Task: estimate the PBEsol result for a neutral Al-on-Sb antisite in Ga3AlAs2Sb2 in C2 (48-atom cell, from the pure elements) (remark: doubtful: it includes the strain energy of another functional's geometry).
Answer: formation enthalpy 1.79 eV

Task: estimate the PBEsol result for N substituting for S (site 1 of 2) in Y4CS3 in I4/mmm (1 in 12).
Answer: density of states within about 0.4 eV of the Fermi energy 0.262 states/eV per atom

Task: estimate the rVV10 result for BiSeI in #11.
Answer: incompressibility 20 GPa

Q: What does r2SCAN give for a neutral Ti vacancy in K2Ag2TiSe4 in #21 (periodic cell with 36 atoms) (remark: doubtful: the moment doesn't fit the electron count, so bands are partly filled on this k-mesh)?
A: The theoretical largest E_g near the Fermi energy is 1.250 eV and the theoretical HOMO-LUMO gap is 0.000 eV.

Q: What does HSE06 give for a (010) slab of SrScAgSeTe2 in #63 (14.1 Å slab)?
A: The valence band maximum below the vacuum level is 3.50 eV.

Q: What does HSE06 give for Co substituting for Ir in LaIrAl2 in R3m (1 in 16)?
A: The density of states within about 0.4 eV of the Fermi energy is 0.552 states/eV per atom.

Task: estimate the HSE03 result for a (100) slab of YbAu2Si2 in #139 (4.3 Å slab) (remark: doubtful).
Answer: density of states within about 0.2 eV of the Fermi energy 0.510 states/eV per atom

Q: What does LDA give for a neutral Sc vacancy in ScSnO2 in #166 (periodic cell with 28 atoms)?
A: The density of states within about 0.4 eV of the Fermi energy is 0.168 states/eV per atom.

Q: What does HSE06 give for a neutral Ti vacancy (next to 4 Cu, 2 Mo and 8 Ti) in Ti5MoCu2 in #139 (periodic cell with 32 atoms)?
A: The density of states within about 0.4 eV of the Fermi energy is 0.852 states/eV per atom.

Q: What does MS0 give for a neutral As vacancy (site 3 of 4) in Te3As4 in #12 (42-atom simulation cell, As-rich chemical potentials) (remark: doubtful: it includes the strain energy of another functional's geometry)?
A: The formation enthalpy is 1.58 eV.

Task: estimate the r2SCAN result for Sb replacing Ge in CdGePAs in #5 (1-in-10 replacement) (remark: doubtful).
Answer: ΔE_sub 1.26 eV

Task: estimate the PBEsol result for the (001) surface of SrCa4Au2 in P21/m (8.1 Å film).
Answer: surface energy σ 0.56 J/m^2

Task: estimate the vdW-DF2 result for Sb replacing Mg in wurtzite-derived Mg2PN3 (12.5% Sb substitution).
Answer: total spin magnetic moment of the cell 0.999 Bohr magnetons and largest on-site spin moment 0.270 Bohr magnetons

Task: estimate the optB88-vdW result for a two-dimensional crystal of PtTeSe4 in #2 (2 layers thick) (remark: doubtful).
Answer: harmonic average of the effective mass of holes over crystal directions 0.621 mₑ

Task: estimate the SevenNet-l3i5 (machine-learned potential) result for a (010) slab of CsHgFCl2 in #11 (9.0 Å slab) (remark: doubtful: the cells may differ in a second way, such as a distortion that only some of them made, so their differences needn't come from the stated change).
Answer: surface energy σ 0.06 J/m^2

Q: What does r2SCAN give for the (11-20) surface of BeZn2SeTe2 in P3m1 (4.1 Å film)?
A: The valence band maximum below the vacuum level is 5.91 eV.

Q: What does r2SCAN give for ScAlTa2O8 in #1?
A: The formation energy is -3.32 eV per atom.

Q: What does rVV10 give for a neutral Sr vacancy in SrMg2Ag9 in #166 (periodic cell with 48 atoms)?
A: The density of states within about 0.4 eV of the Fermi energy is 0.317 states/eV per atom.

Q: What does HSE06 give for Hf3Ir2Au3 in #189 (remark: doubtful)?
A: The density of states within about 0.4 eV of the Fermi energy is 0.364 states/eV per atom.

Q: What does r2SCAN+D4 give for a (110) slab of ordered Ba0.5Ca0.5Au in #123 (5.3 Å slab)?
A: The surface energy σ is 0.61 J/m^2.

Q: What does PBEsol give for Ba3Fe2AlO9 in #164?
A: The density of states within about 0.4 eV of the Fermi energy is 0.265 states/eV per atom, the near-E_F spin polarization is 8.93 % and the largest on-site spin moment is 2.636 Bohr magnetons.

Q: What does HSE06 give for a (110) slab of MnRuNiAl in #216 (4.1 Å slab)?
A: The density of states within about 0.2 eV of the Fermi energy is 0.290 states/eV per atom, the near-E_F spin polarization is 7.25 % and the largest on-site spin moment is 4.144 Bohr magnetons.

Task: estimate the PET-OMat-S (machine-learned potential) result for VAl12 in #204.
Answer: longitudinal wave velocity of the polycrystalline aggregate 6.897 km s⁻¹, speed of sound (shear waves, polycrystal) 3.855 km s⁻¹ and θ_D^el 499.6 K

Task: estimate the PET-OMat-S (machine-learned potential) result for a (010) slab of VW2Si6 in #71 (15.6 Å slab).
Answer: surface energy σ 2.25 J/m^2

Task: estimate the r2SCAN+D3(BJ) result for a two-dimensional crystal of PtSe4 in #14 (layer number N = 1).
Answer: cleaving energy 0.43 J/m^2

Q: What does r2SCAN give for Cl replacing Se in Hf6FeSe2 in #157 (1-in-6 replacement)?
A: The density of states within about 0.4 eV of the Fermi energy is 0.637 states/eV per atom.

Q: What does PET-MAD-S 1.6 (machine-learned potential) give for a (100) slab of FrNa2P in #59 (5.0 Å slab)?
A: The surface energy σ is 0.27 J/m^2.

Q: What does r2SCAN give for a (110) film of Ti6C5 (about 9 Å thick, with Nb for the outermost Ti)?
A: The density of states within about 0.2 eV of the Fermi energy is 0.399 states/eV per atom, the near-E_F spin polarization is 11.62 % and the largest on-site spin moment is 0.148 Bohr magnetons.

Q: What does r2SCAN+rVV10 give for neutral Al on the Cr site in CrCuAl2 in #123 (periodic cell with 32 atoms)?
A: The density of states within about 0.4 eV of the Fermi energy is 0.424 states/eV per atom, the near-E_F spin polarization is 7.35 %, the total spin magnetic moment of the cell is 18.28 Bohr magnetons and the largest on-site spin moment is 2.762 Bohr magnetons.

Task: estimate the DD-r2SCANH result for As substituting for Se (6-fold site) in CsGaSe2 in C2 (1 in 16) (remark: doubtful).
Answer: theoretical largest E_g near the Fermi energy 2.702 eV

Q: What does HSE12s give for a (010) slab of Au2Sn2Sb in #36 (12.6 Å slab)?
A: The density of states within about 0.2 eV of the Fermi energy is 0.383 states/eV per atom.

Q: What does mBEEF give for PdAgSn2 in #164 (remark: doubtful: it includes the strain energy of another functional's geometry)?
A: The formation energy is -0.32 eV per atom.